{"formula": "K3Y3PuS8", "sg": "R-3m", "xc": "r²SCAN+rVV10", "Nv at 300 K [cm⁻³]": 6.9e+19, "valence-band separation Ev1 − Ev2 within the VBM spin channel [eV]": 0.00, "energy separation between the spin-up and spin-down valence-band maxima [eV]": 0.50}
{"formula": "K₃Pu₃SbSe₈", "sg": "R3̄m, No. 166", "xc": "r²SCAN+rVV10", "site-projected magnetic moment of Pu [μ_B]": 4.62}
{"formula": "VCrMnSi", "sg": "F4̄3m, No. 216", "xc": "r2SCAN meta-GGA", "G [GPa]": 120, "Young's modulus (Y) [GPa]": 304, "Poisson's ratio σ": 0.26, "crystal density [g/cm3]": 6.57, "bulk modulus under hydrostatic loading [GPa]": 215, "universal anisotropic index": 0.50}
{"formula": "Pa(BH₄)₃", "sg": "Fm3̄c, No. 226", "xc": "r²SCAN shifted to the HSE06 gap", "refractive index in the long-wavelength limit": 2.16, "clamped-ion dielectric permittivity ε(∞)": 4.66, "refractive index at 589 nm": 1.50, "photon energy at which the direct absorption coefficient reaches 1 μm⁻¹ [eV]": 1.04, "calculated blueshift of the absorption onset from the bandgap [eV]": 0.01, "photon energy at which the direct absorption coefficient reaches 10 μm⁻¹ [eV]": 1.07}
{"formula": "HfCoAs", "sg": "Pnma, No. 62", "xc": "r2SCAN meta-GGA", "C44 [GPa]": 102, "C55 [GPa]": 111, "C66 [GPa]": 123}
{"formula": "ZrCrSi", "sg": "P4/nmm, No. 129", "xc": "r2SCAN meta-GGA", "interband ε2 at 3 eV": 13, "interband ε2 at 5 eV": 9.4}
{"formula": "TlS", "sg": "R3̄m, No. 166", "xc": "r²SCAN+rVV10", "ΔEf [eV per atom]": -0.33, "observed": "TlS (I4/mcm): formation enthalpy -52.72 kJ/mol (298 K)"}
{"formula": "SrMg5Zn3", "sg": "Cmcm", "xc": "r2SCAN meta-GGA", "Sr-4d N(EF) per eV per Sr atom": 0.75, "Zn-3d N(EF) per eV per Zn atom": 0.003}